Calculated properties

| crystal | symmetry | system | method | remark | result |
|---|---|---|---|---|---|
| zinc-blende ZnS | F-43m | +1% biaxial strain in the (001) plane, other dimensions held | Stillinger-Weber (force field) | - | strain-induced change in total energy 1.954 meV atom⁻¹; average of the two in-plane principal stresses (tension taken as positive) 1.524 GPa |
| hexagonal Ti₅Ge₃ | P6₃/mcm, no. 193 | under biaxial strain of -1% in the (112̄0) plane | MACE-MPA-0 (machine-learned potential) | - | strain-induced change in total energy 2.283 meV atom⁻¹; average of the two in-plane principal stresses (tension taken as positive) -2.283 GPa |
| orthorhombic Sn₂FeMn₅ | Amm2, no. 38 | under biaxial strain of -1.2% in the (010) plane | PET-OMat-S (machine-learned potential) | - | strain-induced change in total energy 3.136 meV atom⁻¹; average of the two in-plane principal stresses (tension taken as positive) -3.064 GPa |
| trigonal copper monoiodide (CuI) | P3m1, no. 156 | +2% (0001) biaxial strain, out-of-plane dimension fixed | MACE-MPA-0+D3(BJ) (machine-learned potential) | - | strain-induced change in total energy 4.692 meV atom⁻¹; average of the two in-plane principal stresses (tension taken as positive) 1.408 GPa |
| monoclinic GaAlO3 | C2/m | +0.75% biaxial strain in the (001) plane | SevenNet-l3i5 (machine-learned potential) | - | strain-induced change in total energy 1.282 meV atom⁻¹; average of the two in-plane principal stresses (tension taken as positive) 2.613 GPa |
| ZnSnAsSb | R3m | +1% uniaxial strain along [1-100] | PET-OMAD-S (machine-learned potential) | - | strain-induced change in total energy 0.585 meV atom⁻¹; uniaxial stress (tension positive) 0.674 GPa |
| trigonal lanthanum yttriate (LaYO₃) | P3m1, no. 156 | +3% (0001) biaxial strain, out-of-plane dimension fixed | PET-MAD-S 1.6 (machine-learned potential) | - | strain-induced change in total energy 26.70 meV atom⁻¹; average of the two in-plane principal stresses (tension taken as positive) 8.908 GPa |
| tetragonal Co₃Fe | P4/mmm, no. 123 | under biaxial strain of +2% in the (001) plane | MACE-MPA-0 (machine-learned potential) | doubtful: it relaxed to a cell whose proportions differ from the given one's by over 8% | strain-induced change in total energy 1.621 meV atom⁻¹; average of the two in-plane principal stresses (tension taken as positive) 0.876 GPa |
| monoclinic SnZrS₄ | P2/m, no. 10 | uniaxially strained by -2% along [001] | PBE+D3(BJ) | - | strain-induced change in total energy 2.305 meV atom⁻¹; uniaxial stress (tension positive) -1.687 GPa |
| orthorhombic NiIrGe₂ | Pmn2₁, no. 31 | under biaxial strain of +1% in the (001) plane | PET-OMAD-S (machine-learned potential) | - | strain-induced change in total energy 1.980 meV atom⁻¹; average of the two in-plane principal stresses (tension taken as positive) 2.163 GPa |
| MgTiGeO5 | Amm2 | -1.2% biaxial strain in the (010) plane | SevenNet-l3i5 (machine-learned potential) | - | strain-induced change in total energy 2.316 meV atom⁻¹; average of the two in-plane principal stresses (tension taken as positive) -2.763 GPa |
| monoclinic Al₃In₃P₄As₂ | Cm, no. 8 | +1.6% (010) biaxial strain, out-of-plane dimension fixed | PET-OMat-S+D3(BJ) (machine-learned potential) | - | strain-induced change in total energy 6.193 meV atom⁻¹; average of the two in-plane principal stresses (tension taken as positive) 2.542 GPa |
| monoclinic Cd₃Pd₃Sb₂ | Pm, no. 6 | under biaxial strain of +3% in the (010) plane | PBE | doubtful: it includes the strain energy of another functional's geometry | strain-induced change in total energy -2.833 meV atom⁻¹ |
| cadmium diiodide (CdI₂) | - | two-dimensional crystal, in-plane strain: +2%, biaxial | PBE | - | strain-induced change in total energy 4.002 meV atom⁻¹; mean in-plane stress (σ_xx + σ_yy)/2 (negative in compression) 0.587 N/m |
| trigonal AlGaIn₂Sb₄ | P3m1, no. 156 | under biaxial strain of -1.2% in the (112̄0) plane | SevenNet-0 (machine-learned potential) | - | strain-induced change in total energy 1.678 meV atom⁻¹; average of the two in-plane principal stresses (tension taken as positive) -0.676 GPa |
| tetragonal ZnPdNi₃Co₃ | P4mm, no. 99 | -1.5% (110) biaxial strain, out-of-plane dimension fixed | CHGNet 0.3.0 (machine-learned potential) | - | strain-induced change in total energy 5.633 meV atom⁻¹; average of the two in-plane principal stresses (tension taken as positive) -5.192 GPa |
| Sc2InGaN4 | P21/m | -2.4% biaxial strain in the (001) plane | r2SCAN | - | strain-induced change in total energy 20.15 meV atom⁻¹; average of the two in-plane principal stresses (tension taken as positive) -12.48 GPa |
| cubic trimagnesium diphosphide (Mg₃P₂) | Pn3̄m, no. 224 | under biaxial strain of -1.5% in the (111) plane | SevenNet-0 (machine-learned potential) | - | strain-induced change in total energy 3.578 meV atom⁻¹; average of the two in-plane principal stresses (tension taken as positive) -1.739 GPa |
| ZnSnO3 | R32 | -2.4% biaxial strain in the (0001) plane | rigid-ion Morse (force field) | - | strain-induced change in total energy 13.30 meV atom⁻¹; average of the two in-plane principal stresses (tension taken as positive) -8.246 GPa |
| orthorhombic Ni₅Pt₃CoFe₃ | Pmmm, no. 47 | applied [001]–[100] shear of +0.75% | PET-OMat-S (machine-learned potential) | - | strain-induced change in total energy 0.315 meV atom⁻¹; shearing stress 1.118 GPa |
| orthorhombic barium monogermanide (BaGe) | Cmcm, no. 63 | uniaxially strained by +2% along [001] | PBE | doubtful: it includes the strain energy of another functional's geometry | strain-induced change in total energy -2.972 meV atom⁻¹ |
| germanium(II) telluride (GeTe) | - | two-dimensional crystal, in-plane strain: -1%, biaxial | PBEsol | - | strain-induced change in total energy 2.216 meV atom⁻¹; mean in-plane stress (σ_xx + σ_yy)/2 (negative in compression) -0.728 N/m |
| tetragonal LuSi₂NbO₈ | I4̄m2, no. 119 | under biaxial strain of +3.6% in the (100) plane | PBEsol | - | strain-induced change in total energy 40.57 meV atom⁻¹; average of the two in-plane principal stresses (tension taken as positive) 15.96 GPa |
| Ni4Bi3Sb | P-6m2 | -1.5% uniaxial strain along [1-100] | PET-MAD-S 1.6 (machine-learned potential) | - | strain-induced change in total energy 1.376 meV atom⁻¹; uniaxial stress (tension positive) -1.627 GPa |